1. Pb8Se3Te4S (Pm): r2SCAN volume per atom 32.2 Å³/atom
2. Ta6PdPt (Pm-3): EAM (force field) Hill shear modulus 49.71 GPa, E_VRH 135.9 GPa, Γ-point frequency of the computational cell's topmost phonon branch 209.9 1/cm, formation energy referenced to the Pm-3n phases of Ta3Pt and Ta3Pd 0.378 meV atom⁻¹, Poisson's ratio (Hill) 0.367, polycrystalline P-wave velocity 3.873 km s⁻¹
3. InAl2As3 (Cc), germanium replacing indium, 1 in 8: MS-B86bl theoretical widest band gap in the vicinity of the Fermi level 1.104 eV, theoretical gap between the highest occupied and lowest unoccupied levels 0.000 eV
4. Sr3CaAu2Zn6 (Pm): PBEsol (remark: doubtful: the cell and its end members may not have kept one structure) formation energy referenced to the Cm phases of Ca2AuZn3 and Sr2AuZn3 1.124 meV atom⁻¹
5. CdZnSi2As4 (I-4): PET-OMat-S (machine-learned potential) C44 46.32 GPa, Poisson's ratio (Hill) 0.262, polycrystalline P-wave velocity 4.804 km s⁻¹, polycrystalline transverse sound velocity 2.728 km s⁻¹, Debye temperature from elastic wave velocities 315.2 K
6. Ga4AlSb5 (I-4m2), Se substituting for Sb (site 1 of 3), 1 in 15: HSE06 theoretical widest band gap in the vicinity of the Fermi level 0.645 eV, theoretical gap between the highest occupied and lowest unoccupied levels 0.000 eV [measured: Al0.2Ga0.8Sb (alloy, F-43m): band gap = 0.94 eV (300 K, cast ingot, p-type 8.6e17 to 2.8e18 cm-3, optical)]
7. V3W2Mo3 (100) (Immm), 7.7 Å film: HISS DOS within ~0.2 eV of EF 0.595 states/eV per atom
8. HgAsP (11-20) (P3m1), 10.5 Å film: HISS (remark: doubtful: it includes the strain energy of another functional's geometry) γ_surf 0.51 J/m^2
9. Ca2Pd6Sn (P-3m1): PBEsol bulk modulus B0 112 GPa
10. Mo2SSe2Te, neutral molybdenum vacancy (next to 2 S, 2 Se and 2 Te) in a sheet, 36-atom cell: PBEsol theoretical widest band gap in the vicinity of the Fermi level 0.503 eV, theoretical gap between the highest occupied and lowest unoccupied levels 0.000 eV
11. In4Sn2GaBi (P-4m2): PBEsol volume per atom 25.7 Å³/atom
12. PtAuGa2 (P-3m1), copper replacing gold, 1 in 9: r2SCAN DOS within ~0.4 eV of EF 0.344 states/eV per atom